Computed values

When a neutral N vacancy (site 4 of 4) in Y₃Sc₅N₈ (P2/m, No. 10) (32-atom supercell, elemental reference states) is calculated with PBEsol, the formation energy is 3.34 eV.
We ran PET-OMAD-S (machine-learned potential) on the (110) LaAu₂ surface (Imma, No. 74) (thickness t = 9.8 Å) and found that its surface energy is 0.99 J/m2.
When a neutral O vacancy (site 2 of 2) in Y2MnSnO6 (R3) (40-atom cell) is calculated with MS0, the net spin moment of the cell is 20 μB and the largest spin moment on one atom is 4.527 μB.
When the (100) Sr₂GaSbP surface (P2₁/m, No. 11) (thickness t = 20.9 Å) is calculated with r2SCAN (remark: doubtful: the cells may differ in a second way, such as a distortion that only some of them made, so their differences needn't come from the stated change), the mean distance to the nearest neighbour is 2.666 Å, the distance between the film's outermost nuclei is 19.06 Å and the shortest distance between two atoms is 2.260 Å.
We ran PBEsol on the (110) Sc₃ZnAl₂ surface (P4/mmm, No. 123) (thickness t = 4.6 Å) (remark: doubtful: the cells may differ in a second way, such as a distortion that only some of them made, so their differences needn't come from the stated change) and found that its surface energy is 1.43 J/m2.
We ran DD-RSH-CAM on cubic perovskite potassium tantalum oxide and found that its computed widest gap near the Fermi level is 4.610 eV and its computed gap between filled and empty levels is 4.610 eV. When it is measured, the band gap is 3.5 eV (perovskite, approximate).
We ran HSE12 on Bi substituting for Se in cobalt monoselenide (CoSe) (R3m, No. 160) (1/15 substitution) and found that its density of states within about 0.4 eV of the Fermi level is 0.265 states/eV per atom.
When the (010) Mg₆InBi₅ surface (P1̄, No. 2) (thickness t = 19.6 Å) is calculated with PBEsol, the surface energy is 0.47 J/m2.
When Ti substituting for vanadium in palmierite-type barium orthovanadate (1/4 substitution) is calculated with PBEsol, the substitution energy is 1.77 eV.
We ran r²SCAN-L on Sn4SSe7 (Cm) (remark: doubtful: it includes the strain energy of another functional's geometry) and found that its formation energy is -0.42 eV/atom.
We ran HSE06 on the (001) surface of NbMn4P2 (P42/mnm) (3.6 Å film) and found that its work function is 4.52 eV.
We ran PBEsol on a neutral Pt-on-In antisite in V6PtIn (Pm-3) (32-atom cell) and found that its density of states within about 0.4 eV of the Fermi level is 1.225 states/eV per atom.